[HISS] LaPtGe3 (P2/m), (100) surface, 4.2 Å film: work function = 3.7 eV
[PBEsol] NpCuPO (P4/nmm, No. 129), Y-for-Np substitution (Y_Np), 1 out of 8: substitution energy = -1.5 eV
[r2SCAN] CdSiAsP (I212121, No. 24): hole mass (harmonic mean over directions) = 0.237 m_e, highest zone-centre vibration of the computed cell = 461.0 cm⁻¹, energy of mixing from CdSiP2 and CdSiAs2 in the I-42d structure = 6.296 meV/atom
[PBEsol] (100) Li3UO4 surface (I4/mmm, No. 139), 6.7 Å thin film: surface energy = 0.7 J/m²
[r2SCAN] Ir2RhGa4 (I4/mmm, No. 139), neutral Rh-on-Ir antisite defect (Rh_Ir), 28-atom simulation cell: density of states within about 0.4 eV of the Fermi level = 0.409 states/eV per atom
[LDA] Pd7Au (Fm-3m, No. 225), Co-for-Pd substitution (Co_Pd) (next to 2 Au and 10 Pd), 1 out of 28: density of states within about 0.4 eV of the Fermi level = 1.542 states/eV per atom, spin polarisation near the Fermi level = -14.01 %, net spin moment of the cell = 7.446 μB, largest spin moment on one atom = 2.148 μB
[r2SCAN] Zr7TiN8 (P4/mmm), neutral N vacancy (site 3 of 4), 32-atom cell: density of states within about 0.4 eV of the Fermi level = 0.364 states/eV per atom
[HSE12+SOC] MgAg3In3, thin (0001)-oriented layer, ~11 Å thick, indexed on the ordered crystal's axes, outermost In replaced by Tl (remark: doubtful): work function = 4.0 eV
[HSEsol] W4ReS9Te (Cm, No. 8): net magnetic moment = 0.1 μB per atom
[r2SCAN] TaPd3, thin (10-10)-oriented layer, t_film ≈ 14 Å, surface ∥ parent {10-10}_hex, Pt replacing the outermost Pd: work function = 5.1 eV
[r2SCAN] SrAgTeBr (P4/nmm, No. 129): volume = 29 Å³ per atom
[PBEsol] gupeiite (triiron silicide), Ti-for-Si substitution (Ti_Si), 1 out of 8: density of states within about 0.4 eV of the Fermi level = 0.918 states/eV per atom, spin polarisation near the Fermi level = 15.28 %, largest spin moment on one atom = 2.475 μB
[EAM (force field)] Ti4CoAg (P4/mmm, No. 123): volume = 17 Å³ per atom
[HSE06] LaScAgGa (F-43m, No. 216), neutral Ag vacancy (V_Ag), 32-atom simulation cell: density of states within about 0.4 eV of the Fermi level = 0.587 states/eV per atom
[r2SCAN] (110) MgTiCuIn surface (P4mm, No. 99), 10.7 Å thin film: calculated band gap = 0.0 eV
[r2SCAN] MgCdZnO3 (P63mc, No. 186): lattice constant a = 3.334 Å, lattice constant c = 16.46 Å
[r2SCAN] BaAg2Zn2 (I4/mmm): density of states within about 0.4 eV of the Fermi level = 0.467 states/eV per atom
[HSE06] PbSnSTe (Cm), (010) surface, 6.4 Å film: mean distance to the nearest neighbour = 2.710 Å, distance between the film's outermost nuclei = 4.495 Å, shortest distance between two atoms = 2.374 Å
[HSE06] CaIrGa3 (I4mm, No. 107), neutral Ca-on-Ga antisite defect (Ca_Ga) (8-fold site), 25-atom simulation cell: density of states within about 0.4 eV of the Fermi level = 0.390 states/eV per atom
[r2SCAN] SrMn2F6 (P-31m) (remark: doubtful): hole mass (harmonic mean over directions) = 5.802 m_e
[PBEsol] Sr4Ca2SSe3Te2 (C2/m, No. 12): volume = 30 Å³ per atom
[M06-SX] Ca2MgCu3As4 (P-4m2, No. 115): density of states within about 0.4 eV of the Fermi level = 0.071 states/eV per atom
[HSE12+SOC] (11-20) Nb3VN4 surface (P3m1, No. 156), 7.8 Å thin film: calculated band gap = 0.0 eV
[r2SCAN] (110) Zr4TiZn surface (P4/mmm, No. 123), 8.7 Å thin film: surface energy = 1.6 J/m²
[r2SCAN] ScMoC2, thin (11-20)-oriented layer, with a thickness of about 8 Å, orientation given in the ordered crystal's own axes: calculated band gap = 0.0 eV
[HSE06] In5AlP5As (Pm, No. 6), Ga-for-In substitution (Ga_In) (site 1 of 5), 1 out of 20: calculated widest gap near the Fermi level = 1.454 eV, calculated gap between filled and empty levels = 1.454 eV
[r2SCAN] SnSSe, As substituting for S in a sheet, 1 in 12: calculated gap between filled and empty levels = 0.355 eV
[AM05] Rb2KTaNb2O9 (P3m1, No. 156): formation energy = -2.6 eV per atom
[HSE06] FrAgF5 (C2/m): density of states within about 0.2 eV of the Fermi level = 0.060 states/eV per atom
[optB88-vdW] rock salt zirconium carbide, Pb-for-Zr substitution (Pb_Zr), 1 out of 16: density of states within about 0.4 eV of the Fermi level = 0.224 states/eV per atom
[vdW-DF2] Y2CI2 (R-3m), sheet, 1 layer: electron affinity = 4.8 eV
[r2SCAN] CaZnCdTeO6 (R3, No. 146): mean electron effective mass = 0.32 electron masses